Computed values

Compound  Symmetry  System  Method  Remark  Total magnetic moment per atom [μB per atom]  observed
Cr2Pd4AgAu  I4/mmm  -  r2SCAN+SOC  -  0.93  -
Fe$_{3}$B$_{2}$  #127  (101) surface, thickness t = 6.3 Å  DFT (r2SCAN)  -  1.49  -
RhCoZnSn  #216  -  hybrid DFT (HSE06)  -  0.38  -
Au$_{2}$FeCoF$_{12}$  #2  -  hybrid DFT (HSE06)  -  0.56  -
Tl$_{2}$ReBr$_{6}$  #12  atomically thin sheet, 1-layer  r2SCAN+rVV10+SOC  not the ground state  0.33  -
CsScMnBr$_{6}$  #149  (11$\bar{2}$0) surface, thickness t = 13.6 Å  DFT (PBEsol)  -  0.56  -
RhCo$_{4}$Pt$_{3}$  #12  -  GAM  -  1.21  -
TbNi2P2(100) slab  I4/mmm, No. 139  3.8 Å slab  hybrid DFT (HSE06)  -  1.32  -
RuPt$_{2}$O$_{6}$  #162  -  optB88-vdW  -  0.20  -
FeCo$_{4}$Pd$_{4}$Pt  #25  -  DFT (PBEsol)  -  1.21  -
ScMnNi$_{3}$Cu$_{3}$  #146  -  DFT (PBEsol)  -  0.49  -
KUF6  R-3  (11-20) surface, 3.8 Å film  DFT (r2SCAN)  -  0.12  -
Cu$_{8}$Sb  -  (110) thin film, about 11 Å thick, with manganese in place of the outermost copper  HISS  -  1.46  -
VMnAl2  -  (110) film, about 12 Å thick  DFT (PBEsol)  -  0.15  -
Ni$_{5}$Al  -  (010) thin film, parent-cubic {110} orientation, thickness of about 11 Å, with replacement of the outermost nickel by platinum  DFT (r2SCAN)  -  0.34  -
Cs$_{2}$RhF$_{4}$Cl$_{2}$  #139  (100) surface, thickness t = 6.9 Å  DFT (PBEsol)  -  0.11  -
CoPt$_{2}$Cu  #123  -  DFT (r2SCAN)  -  0.65  -
CeTeCl  -  (001) film, about 8 Å thick, with Se for the outermost Te  DFT (PBEsol)  -  0.33  -
NaErCl$_{4}$  #13  -  hybrid DFT (HSE06)  -  0.50  -
MgMnAu$_{2}$  #123  (110) surface, thickness t = 4.5 Å  mBEEF  -  1.15  -
PdNiF$_{6}$  #148  -  HISS  -  0.25  saturation moment per atom = 0.177 μB (LiSbF6 type, 4.2 K, magnetization vs 1/H)
MnRh$_{3}$Pt  #11  -  BEEF-vdW  not the ground state  0.52  -
Pu$_{2}$Rh$_{2}$In  #127  (100) surface, thickness t = 7.4 Å  DFT (PBEsol)  -  2.04  -
Sr2IrCuO6  I4/m  -  DFT (r2SCAN)  not the ground state  0.40  -